First-principles data

PrMn4Al8 (space group I4/mmm), (110) surface, ending in half a plane of PrMn2 over 2 Al
functional: DFT (r2SCAN)
isotropic surface stress f (tensile positive): 0.7 N/m

RbSmO2 (space group R-3m), V on Sm's site
functional: r²SCAN with HSE06 band edges
remark: further charges may be stable
number of unpaired non-4f electrons (q = +2): 0.00
number of unpaired non-4f electrons (q = +1): 1
number of unpaired non-4f electrons (q = 0): 2
number of unpaired non-4f electrons (q = -1): 3

hexagonal La2O3 (space group P-3m1, No. 164), Zr at the La position complexed with Al at the La position
functional: PBE0
remark: the host may rearrange around Al_La–Zr_La(+2)
binding energy of the complex (positive if bound) for (Al_La-Zr_La)^{••} formed from Al_La^{•} + Zr_La^{•}: 0.15 eV

triclinic Ge4SeS3 (space group P-1, No. 2), As at the Ge position, 2i site at (0.11, 0.25, 0.12), under the growth conditions most favorable for the defect
functional: r²SCAN+rVV10 with HSE06 band edges
defect formation enthalpy with the Fermi energy at midgap: 1.13 eV

Sr(GdxY1−x)2O4 (x = 0.625) (space group Pnma, No. 62), substitutionally disordered alloy
functional: hybrid DFT (HSE06)
theoretical E_gap: 5.12 eV

(10-1)-oriented monoclinic Ca2AlMoO6 surface (space group P2_1/c, No. 14), terminated by 2 O over O
functional: r²SCAN+U
specific surface energy: 1.50 J/m^2

trigonal InGeS3 (space group P-31m, No. 162), neutral S vacancy, S-rich limit
functional: r²SCAN+rVV10
formation energy before geometry optimization: 2.52 eV
total moment difference (final − initial): 0.0 μB

Cs2TeO4 (space group Pnma), (101) surface, ending in 2 O over Cs
functional: DFT (r2SCAN)
outward relaxation of surface O atoms relative to the slab center: -0.16 Å

4H-SiC (space group P6_3mc, No. 186), O at the C position, on the 2b lattice site, (x, y, z) = (1/3, 2/3, 0.44)
functional: hybrid DFT (HSE06)
remark: further charges may be stable
(2+/+) thermodynamic transition level above the valence band edge: 2.12 eV
(2+/+) thermodynamic transition level below the conduction band edge: 1.03 eV
(+/0) thermodynamic transition level above the valence band edge: 2.52 eV
(+/0) thermodynamic transition level below the conduction band edge: 0.62 eV

monoclinic Na2Te2O5 (space group C2/c, No. 15), C at the O position, Wyckoff position 8f (0.15, 0.5, 0.25)
functional: r²SCAN with HSE06 band edges
remark: further charges may be stable
(0/2-) thermodynamic transition level above the valence band edge: 2.66 eV
(0/2-) thermodynamic transition level below the conduction band edge: 1.43 eV

wurtz-stannite Li2CdSiS4, Ag at the Cd position, under the most favorable growth conditions for the defect
functional: r²SCAN with HSE06 band edges
remark: further charges may be stable
formation energy in the +1 charge state with the Fermi level at the valence band maximum: 0.75 eV
formation energy in the 0 charge state with the Fermi level at the valence band maximum: 0.51 eV
formation energy in the -1 charge state with the Fermi level at the valence band maximum: 1.83 eV

YNiIn (space group P-62m), (0001) surface, ending in Ni2In3 over Y3Ni and, on the other side, ending in Y3Ni over Ni2In3
functional: DFT (r2SCAN)
γ_avg: 1.41 J/m^2
directionally averaged mean tensile surface stress f: 1.1 N/m

Si, substitutional Ni atom
functional: r²SCAN with HSE06 band edges
remark: further charges may be stable
(0/-) thermodynamic transition level above the valence band edge: 0.82 eV
(0/-) thermodynamic transition level below the conduction band edge: 0.33 eV
experiment: Si (Fd-3m): defect level above the valence band 0.22 eV (for Ni, acceptor, atomic configuration uncertain, Hall effect or DLTS), defect level below the conduction band 0.43 eV (for Ni, acceptor)

tetragonal CePd2Si2 (space group I4/mmm, No. 139), dilute limit of Sc doping
functional: DFT (r2SCAN)
remark: it replaces Ce; with a chemical potential of -2.6 eV for the replaced atom
E_sol relative to the pure solute element: -1.93 eV

tetragonal AgCuAl2S4 (space group I-42m, No. 121), Al on the Cu site
functional: r²SCAN with HSE06 band edges
remark: further charges may be stable
zero-phonon line for hole capture in charge state 0: 1.48 eV
dFC (hole capture, initial charge state 0): 0.69 eV
mean energy of the phonons coupled to hole capture by a centre of charge 0: 34 meV
lower limit of the Huang-Rhys parameter for hole capture at q = 0: 20.2
classical activation barrier to radiationless hole capture at a centre of charge 0: 0.23 eV
emission peak energy for radiative hole capture in charge state 0: 0.79 eV

ZrO2 (space group Pca21), Be on Zr's site
functional: hybrid DFT (HSE06)
(0/2-) thermodynamic transition level above the valence band edge: 1.60 eV
(0/2-) thermodynamic transition level below the conduction band edge: 3.90 eV